Calculated properties

Within r2SCAN+DMFT at 600 K with a fixed double counting, paramagnetic, Ti<sub>2</sub>Ni<sub>2</sub>In (#127) (double counting: fixed, bands: r2scan, kelvin: 600) is found to have a paramagnetic DMFT band gap of 0.0 eV, a DFT+DMFT mass enhancement factor of 1.18, an electronic specific heat coefficient γ per formula unit from dynamical mean-field theory of 6.9 mJ/(mol K²), a maximum persistent local magnetic moment along one axis in the paramagnetic state (DMFT) of 0.11 μB and a max. local √⟨m_z²⟩ (DMFT) of 1.59 μB.
Within r2SCAN, the (110) facet of TaFe<sub>3</sub> (#63) is found to have a surface energy σ of 2.66 J/m².
HgMn<sub>4</sub>Te<sub>4</sub> (#139) was studied in r2SCAN+rVV10, where its maximum local magnetic moment equals 4.19 μB, its spontaneous magnetization equals 0.00 T and its energetic preference for ferromagnetism over the lowest-lying alternative ordering equals -339 meV per magnetic atom.
Within r2SCAN, the (100) surface of LuMn4Si2 (P42/mnm) is found to have a work function φ of 3.66 eV.
Within r2SCAN+U+rVV10, copper monoxide (#15) is found to have a maximum local magnetic moment of 0.64 μB, a spontaneous magnetization of 0.00 T and an energetic preference for ferromagnetism over the lowest-lying alternative ordering of -51 meV per magnetic atom. When CuO (monoclinic, C2/c) is measured, the ordered moment is 0.6 μB (for Cu).
Bi<sub>2</sub>GeSe<sub>5</sub> (#14) was studied in r2SCAN+rVV10, where its theoretical E<sub>g</sub> (direct) equals 1.39 eV.
Ni<sub>2</sub>InGaO<sub>5</sub> (#63) was studied in r2SCAN+U, where its volume equals 10.0 Å3/atom.
Na<sub>2</sub>LaSe (#129) was studied in PBEsol, where its shear modulus μ equals 10 GPa and its Young's modulus equals 25 GPa.
Within HSE06+D3, SnNbF<sub>6</sub> (#64) is found to have an enthalpy of formation of -2.79 eV/atom.
Cu<sub>2</sub>FeF<sub>6</sub> (#48) was studied in r2SCAN+U, where its enthalpy of formation equals -2.04 eV/atom.
Mg<sub>2</sub>NbN<sub>3</sub> (#63) was studied in r2SCAN, where its mass per unit volume equals 4.86 g/cc, its formation energy with respect to competing phases equals 175 meV per atom and its energy of cohesion equals 5.10 eV/atom.
Al5N4 (Cm) was studied in r2SCAN, where its volume equals 11.2 Å3/atom.
The (10-11) surface of VN (P63/mmc) was studied in r2SCAN, where its work function φ equals 4.32 eV. Measurements on VN (Fm-3m) find a work function of 3.56 eV.
LiMn<sub>2</sub>Fe<sub>3</sub>O<sub>8</sub> (#96) was studied in r2SCAN+U, where its enthalpy of formation equals -1.89 eV/atom.
CdTe (P42/mnm) was studied in r2SCAN+rVV10, where its mass per unit volume equals 5.46 g/cc, its formation energy with respect to competing phases equals 55 meV per atom and its energy of cohesion equals 2.36 eV/atom. Experimentally, CdTe (F-43m) has a density of 5.85 g/cm³ (300 K). Experimentally, CdTe (ZnS type, F-43m) has a cohesive energy of 99 kcal/mol, or 2.15 eV per atom (atomization enthalpy at 298 K, thermochemical cycle).
Dy<sub>3</sub>Mn<sub>2</sub>Si<sub>3</sub> (#63) was studied in r2SCAN (remark: 4f moments left out), where its magnetic moment equals 0.00 μB/atom.